First-principles data

Crystal & System & Functional & Remark & Result \\
\hline
ligand redistribution TiHCl3(g) + SiH4(g) → TiH2Cl2(g) + SiH3Cl(g) & - & ωB97M-V//ωB97X-D3(BJ) & not checked against measurements & enthalpy change of the reaction at 298 K 101.2 kJ/mol; Gibbs free energy of reaction at 100 °C and 1 bar 93.7 kJ/mol; Gibbs free energy of reaction at 200 °C and 1 bar 91.4 kJ/mol; Gibbs free energy of reaction at 300 °C and 1 bar 89.1 kJ/mol; Gibbs free energy of reaction at 400 °C and 1 bar 86.6 kJ/mol \\
ligand redistribution Ta(CH3)3Cl2(g) + GeH4(g) → TaH(CH3)2Cl2(g) + GeH3CH3(g) & - & PBE0-D3(BJ)//ωB97X-D3(BJ) & not checked against measurements & enthalpy change of the reaction at 298 K 9.0 kJ/mol \\
ZrF4 + Al(N(CH3)2)3 → Zr(N(CH3)2)F3 + Al(N(CH3)2)2F (ligand exchange, gas phase) & - & ωB97M-V//ωB97X-D3(BJ) & not checked against measurements & enthalpy change of the reaction at 298 K -0.6 kJ/mol; Gibbs free energy of reaction at 100 °C and 1 bar -15.9 kJ/mol; Gibbs free energy of reaction at 200 °C and 1 bar -19.6 kJ/mol; Gibbs free energy of reaction at 300 °C and 1 bar -23.2 kJ/mol; Gibbs free energy of reaction at 400 °C and 1 bar -26.8 kJ/mol \\
gas-phase silylation Cu(iPr-amd) + Si2Cl6 → Cu(SiCl3) + SiCl3N(C(CH3)(NCH(CH3)2))(CH(CH3)2) & iPr-amd: N,N'-diisopropylacetamidinate & r²SCAN-D4//ωB97X-D3(BJ) & not checked against measurements & enthalpy change of the reaction at 298 K -94.2 kJ/mol \\
gas-phase ligand exchange Sn(N(CH3)2)4 + Zn(C2H5)2 → Sn(N(CH3)2)3(C2H5) + Zn(N(CH3)2)(C2H5) & - & PBE0-D3(BJ)//ωB97X-D3(BJ) & not checked against measurements & enthalpy change of the reaction at 298 K -23.1 kJ/mol \\
gas-phase ligand-exchange reaction W(CH3)6 + SiH3N(CH3)2 → W(N(CH3)2)(CH3)5 + SiH3CH3 & - & PBE0-D3(BJ)//ωB97X-D3(BJ) (ωB97X-V for some structures) & not checked against measurements & enthalpy change of the reaction at 298 K -71.2 kJ/mol \\
ligand redistribution Sn(C2H5)Cl3(g) + Zn(C2H5)2(g) → Sn(C2H5)2Cl2(g) + Zn(C2H5)Cl(g) & - & PBE0-D3(BJ)//ωB97X-D3(BJ) & not checked against measurements & enthalpy change of the reaction at 298 K -80.5 kJ/mol \\
gas-phase addition reaction of MoOCl4 with HCOOH giving Mo(HCOO)(OH)Cl4 & - & ωB97M-V//ωB97X-D3(BJ) & not checked against measurements; a species has a lower, rearranged form & enthalpy change of the reaction at 298 K 92.1 kJ/mol; Gibbs free energy of reaction at 100 °C and 1 bar 148.9 kJ/mol; Gibbs free energy of reaction at 200 °C and 1 bar 164.7 kJ/mol; Gibbs free energy of reaction at 300 °C and 1 bar 180.4 kJ/mol; Gibbs free energy of reaction at 400 °C and 1 bar 195.9 kJ/mol \\
ligand redistribution B(CH2CH3)(CH3)2(g) + Zn(C2H5)2(g) → B(CH2CH3)2(CH3)(g) + Zn(C2H5)(CH3)(g) & - & ωB97M-V//ωB97X-D3(BJ) & not checked against measurements & enthalpy change of the reaction at 298 K -12.9 kJ/mol; Gibbs free energy of reaction at 100 °C and 1 bar -12.8 kJ/mol; Gibbs free energy of reaction at 200 °C and 1 bar -12.9 kJ/mol; Gibbs free energy of reaction at 300 °C and 1 bar -13.0 kJ/mol; Gibbs free energy of reaction at 400 °C and 1 bar -13.1 kJ/mol \\
gas-phase oxygen atom transfer (OAT) reaction of Pt(CH2CHCH2)2 with N2O forming PtO(CH2CHCH2)2 and N2 & - & CCSD(T)//ωB97X-D3(BJ) & the same calculation in ωB97M-V missed its lab check on transition metals' reaction enthalpies; a species has a lower, rearranged form & enthalpy change of the reaction at 298 K -35.0 kJ/mol \\
the gas-phase protolysis IrCl(CO)3 + HI → IrI(CO)3 + HCl & - & PBE0-D3(BJ)//ωB97X-D3(BJ) & the same calculation in ωB97M-V missed its lab check on transition metals' reaction enthalpies & enthalpy change of the reaction at 298 K -38.4 kJ/mol \\
gas-phase protolysis W((CH3)3CN)2(N(CH3)2)2 + N2H4 → W((CH3)3CN)2(N(CH3)2)(NH2NH) + HN(CH3)2 & - & ωB97M-V//ωB97X-D3(BJ) & this method missed its lab check on transition metals' reaction enthalpies & enthalpy change of the reaction at 298 K 3.7 kJ/mol; Gibbs free energy of reaction at 100 °C and 1 bar -0.7 kJ/mol; Gibbs free energy of reaction at 200 °C and 1 bar -2.4 kJ/mol; Gibbs free energy of reaction at 300 °C and 1 bar -4.1 kJ/mol; Gibbs free energy of reaction at 400 °C and 1 bar -5.9 kJ/mol \\
gas-phase ligand exchange TiHCpCl2 + SiH4 → TiH2CpCl + SiH3Cl & - & PBE0-D3(BJ)//ωB97X-D3(BJ) & not checked against measurements & enthalpy change of the reaction at 298 K 108.0 kJ/mol \\
gas-phase protolysis Ni(CH2CHCH2)2 + CH3C(O)OH → Ni(CH2CHCH2)(CH3C(O)O) + CH3CHCH2 & - & ωB97M-V//ωB97X-D3(BJ) & this method missed its lab check on transition metals' reaction enthalpies & enthalpy change of the reaction at 298 K -47.0 kJ/mol; Gibbs free energy of reaction at 100 °C and 1 bar -52.6 kJ/mol; Gibbs free energy of reaction at 200 °C and 1 bar -53.7 kJ/mol; Gibbs free energy of reaction at 300 °C and 1 bar -54.7 kJ/mol; Gibbs free energy of reaction at 400 °C and 1 bar -55.5 kJ/mol \\
gas-phase protolysis Ni(EtCp)2 + HI → Ni(EtCp)I + EtCpH & EtCpH: 1-ethylcyclopentadiene & PBE0-D3(BJ)//ωB97X-D3(BJ) & the same calculation in ωB97M-V missed its lab check on transition metals' reaction enthalpies & enthalpy change of the reaction at 298 K -21.8 kJ/mol \\
gas-phase reaction between SiH3N(CH3)2 and CF3 yielding SiH2N(CH3)2 and CHF3 by abstraction & - & ωB97M-V//ωB97X-D3(BJ) & - & enthalpy change of the reaction at 298 K -70.3 kJ/mol; Gibbs free energy of reaction at 100 °C and 1 bar -68.7 kJ/mol; Gibbs free energy of reaction at 200 °C and 1 bar -68.3 kJ/mol; Gibbs free energy of reaction at 300 °C and 1 bar -67.9 kJ/mol; Gibbs free energy of reaction at 400 °C and 1 bar -67.4 kJ/mol \\
homogeneous gas-phase protolytic reaction between RhCl(CO)2 and PH3 producing Rh(PH2)(CO)2 and HCl & - & r²SCAN-D4//ωB97X-D3(BJ) & the same calculation in ωB97M-V missed its lab check on transition metals' reaction enthalpies & enthalpy change of the reaction at 298 K 37.5 kJ/mol \\
gas-phase reaction of SiH(N(CH3)2)3 and SiH2Cl2 yielding SiCl(N(CH3)2)3 and SiH3Cl & - & ωB97M-V//ωB97X-D3(BJ) & not checked against measurements & enthalpy change of the reaction at 298 K -26.2 kJ/mol; Gibbs free energy of reaction at 100 °C and 1 bar -26.2 kJ/mol; Gibbs free energy of reaction at 200 °C and 1 bar -26.0 kJ/mol; Gibbs free energy of reaction at 300 °C and 1 bar -25.8 kJ/mol; Gibbs free energy of reaction at 400 °C and 1 bar -25.6 kJ/mol \\
vapor-phase conversion of RhCl(PF3)2 to Rh(N(CH3)2)(PF3)2 by protonolysis with HN(CH3)2 (byproduct HCl) & - & ωB97M-V//ωB97X-D3(BJ) & this method missed its lab check on transition metals' reaction enthalpies & enthalpy change of the reaction at 298 K 73.7 kJ/mol; Gibbs free energy of reaction at 100 °C and 1 bar 84.4 kJ/mol; Gibbs free energy of reaction at 200 °C and 1 bar 87.5 kJ/mol; Gibbs free energy of reaction at 300 °C and 1 bar 90.3 kJ/mol; Gibbs free energy of reaction at 400 °C and 1 bar 93.1 kJ/mol \\
ligand redistribution InH2F(g) + AlH3(g) → InH3(g) + AlH2F(g) & - & ωB97M-V//ωB97X-D3(BJ) & not checked against measurements & enthalpy change of the reaction at 298 K -112.0 kJ/mol; Gibbs free energy of reaction at 100 °C and 1 bar -111.1 kJ/mol; Gibbs free energy of reaction at 200 °C and 1 bar -110.8 kJ/mol; Gibbs free energy of reaction at 300 °C and 1 bar -110.5 kJ/mol; Gibbs free energy of reaction at 400 °C and 1 bar -110.2 kJ/mol \\
the gas-phase protolysis SiH2I2 + CH3C(O)OH → SiHI2OC(CH3)(O) + H2 & - & PW6B95-D3(BJ)//ωB97X-D3(BJ) & - & enthalpy change of the reaction at 298 K -73.3 kJ/mol \\
homogeneous gas-phase protolytic reaction between In(OH)2Cl and H2O producing In(OH)3 and HCl & - & PBE0-D3(BJ)//ωB97X-D3(BJ) & - & enthalpy change of the reaction at 298 K 88.4 kJ/mol \\
gas-phase reaction between WCl6 and GeH3 yielding WCl5 and GeH3Cl by abstraction & - & PW6B95-D3(BJ)//ωB97X-D3(BJ) & the same calculation in ωB97M-V missed its lab check on transition metals' reaction enthalpies; strong spin-orbit coupling is left out & enthalpy change of the reaction at 298 K -188.4 kJ/mol \\
homogeneous gas-phase protolytic reaction between Rh(NH2)3F3 and NH3 producing Rh(NH2)4F2 and HF & - & PW6B95-D3(BJ)//ωB97X-D3(BJ) & the same calculation in ωB97M-V missed its lab check on transition metals' reaction enthalpies; spin-contaminated & enthalpy change of the reaction at 298 K -10.6 kJ/mol \\